r²SCAN+U gives CoIn$_2$TeO$_8$ (Cmmm) (at 600 K) a lattice thermal conductivity of 4.8 W/(m K), an isotopically pure lattice thermal conductivity of 4.8 W/(m K), a lattice thermal conductivity in 100 nm grains of 4.1 W/(m K), a lattice thermal diffusivity of 1.4 mm²/s, an isochoric heat capacity of 3.28 MJ/(m³ K) and a heat capacity weighted anharmonic linewidth percent of frequency of 5.5.
DFT-r2SCAN gives LiIO$_4$ (P2$_1$/c) a mean phonon frequency (Li) of 324 cm-1, a mean phonon frequency (I) of 232 cm-1 and a mean phonon frequency (O) of 409 cm-1.
r²SCAN with spin–orbit coupling gives electron carriers in AgCu$_2$TaSe$_4$ (P$\bar{4}$2m) a highest power factor over relaxation time (with a coefficient of at least 100 microvolt per K, 300 K) of 13 ×10¹⁰ W/(m K² s).
r²SCAN+U gives CoVO$_3$ (P$\bar{1}$) (at 300 K) a cubic forces at classical thermal displacements percent of harmonic of 15, a four phonon percent of heat carrying phonons scattering of 6 and a tunnelling percent of conductivity of 4.
DFT-r2SCAN predicts that Ca(HSeO$_3$)$_2$·H$_2$O (P$\bar{1}$) has a mean phonon frequency (Ca) of 208 cm-1, a mean phonon frequency (H) of 1632 cm-1, a mean phonon frequency (Se) of 245 cm-1 and a mean phonon frequency (O) of 418 cm-1.
r²SCAN and HSE06 predicts that A-site-ordered spinel CuGaCr$_4$S$_8$ has a largest longitudinal e of 0.05 C/m², a largest longitudinal d of 0.4 pC/N, a largest shear d of 0.8 pC/N, a size of hydrostatic d of 0.0 pC/N, a largest longitudinal g of 4.8 mV m/N and a largest thickness coupling k2 of 0.0 %.
DFT-r2SCAN gives AgBiZrS$_4$ (Imma) a mean phonon frequency (Ag) of 71 cm-1, a mean phonon frequency (Bi) of 78 cm-1, a mean phonon frequency (Zr) of 144 cm-1 and a mean phonon frequency (S) of 227 cm-1.
DFT-r2SCAN gives TiGeSi (Cmcm) a percent change of axes for 1 percent of volume (a) of 0.25, a percent change of axes for 1 percent of volume (b) of 0.54 and a percent change of axes for 1 percent of volume (c) of 0.21.
r²SCAN+U gives Ca$_2$MnRhO$_6$ (P2$_1$/m) a rms displacement at 298 K (Ca, a) of 0.079 Å, a rms displacement at 298 K (Ca, b) of 0.079 Å, a rms displacement at 298 K (Ca, c) of 0.077 Å, a rms displacement at 298 K (Mn, a) of 0.057 Å, a rms displacement at 298 K (Mn, b) of 0.056 Å and a rms displacement at 298 K (Mn, c) of 0.056 Å.
DFT-r2SCAN predicts that α-Cu$_2$As$_2$O$_7$ has an energy of formation of -1.11 eV/atom.
r²SCAN+U and PBEsol+U predicts that PtCrSbO$_6$ (P4$_2$nm) has a strongest infrared line of 578 cm-1, a strongest infrared line's intensity of 2090 km/mol, a total infrared intensity of 6579 km/mol and a highest polar longitudinal frequency of 788 cm-1.
DFT-r2SCAN gives AsKP2Zn4 (No. 166) (at 300 K) a lattice thermal conductivity (a) of 2.1 W/(m K), a lattice thermal conductivity (b) of 2.1 W/(m K) and a lattice thermal conductivity (c) of 0.76 W/(m K).
r²SCAN+rVV10 and r²SCAN predicts that Cd3Zn2TeSe4 (Imm2) has an elastic constant (C44) of 27.1 GPa, an elastic constant (C55) of 25.8 GPa and an elastic constant (C66) of 11.5 GPa.
DFT-r2SCAN predicts that NaAsS2 (P21/c) has a nearest neighbours (As–S) of 2.18 Å and a nearest neighbours (Na–S) of 2.83 Å.
r²SCAN and HSE06 predicts that Sr$_2$CuCrO$_3$S (P4/nmm) has a static permittivity of 14.9.
r²SCAN+rVV10 gives Pb$_2$Bi$_2$Te$_5$ (P$\bar{3}$m1) (at 300 K) a frequency below which heat is carried in 100 nm grains (50%) of 33 cm-1 and a frequency below which heat is carried in 100 nm grains (90%) of 60 cm-1.
r²SCAN+rVV10 gives Ag$_2$ZnGeTe$_4$ (I$\bar{4}$) a percent change of axes for 1 percent of volume (a) of 0.31 and a percent change of axes for 1 percent of volume (c) of 0.38.
DFT-r2SCAN predicts that TaVO$_5$ (Pnma) (remark: has imaginary modes) has an electronic permittivity of 4.38, a refractive index of 2.09, a birefringence of 0.035, a reflectance below the gap of 0.125, an electronic polarisability of 14.6 Å³ per formula unit and a highest polar longitudinal frequency of 1073 cm-1.
DFT-r2SCAN predicts that Ge$_2$ON$_2$ (Cmc2$_1$) has a highest phonon frequency of 961 cm-1, a highest longitudinal phonon frequency at gamma of 961 cm-1, a mean phonon frequency of 463 cm-1, a Debye temperature of the mean phonon frequency of 888 K, a widest phonon gap of 250 cm-1 and a zero point energy of 86.1 meV/atom.
HSE06 with spin–orbit coupling predicts that free holes in Ga$_3$AsS$_3$ (Cm) has a Seebeck coefficient at 600 K (doping 1e+18 per cm³) of 625 μV/K, a Seebeck coefficient at 600 K (doping 1e+19 per cm³) of 427 μV/K, a Seebeck coefficient at 600 K (doping 1e+20 per cm³) of 233 μV/K and a Seebeck coefficient at 600 K (doping 1e+21 per cm³) of 59 μV/K.
DFT-r2SCAN predicts that Ca$_2$AlTiSi$_2$O$_9$F (P1) (at 300 K) has a lattice thermal conductivity (a) of 4.1 W/(m K), a lattice thermal conductivity (b) of 4.0 W/(m K) and a lattice thermal conductivity (c) of 2.9 W/(m K).
DFT-r2SCAN predicts that Mo$_9$Se$_{11}$ (P6$_3$/m) (at 600 K) has a median speed (heat carriers along the worst direction) of 1.2 km/s and a median lifetime (heat carriers along the worst direction) of 16 ps.
r²SCAN+rVV10 gives AgSn$_2$As$_3$ (Cc) a mean phonon frequency (Ag) of 91 cm-1, a mean phonon frequency (Sn) of 128 cm-1 and a mean phonon frequency (As) of 164 cm-1.
r²SCAN+rVV10 predicts that Cs2MgCl4 (Pnma) has a rms displacement along one axis at 0 K (Cs) of 0.055 Å, a rms displacement along one axis at 0 K (Mg) of 0.062 Å and a rms displacement along one axis at 0 K (Cl) of 0.075 Å.